First-principles data

corundum (alumina), Cd dopant on an Al site, μ_tot(q = 0) = 1 μB, μ_tot(q = -1) = 0 μB by r2SCAN → mass-weighted displacement ΔQ between the charge states (0/-1) 1.63 amu^½ Å, largest displacement of an atom between the charge states (0/-1) 0.13 Å
4H-silicon carbide, Be dopant on a C site, k configuration on the C sublattice, M(q = +4) = 0 μ_B, M(q = +3) = 1 μ_B by HISS (remark: it has rearranged away from the named sites; an unsure charge correction) → mass-weighted displacement ΔQ between the charge states (+4/+3) 1.34 amu^½ Å, largest displacement of an atom between the charge states (+4/+3) 0.17 Å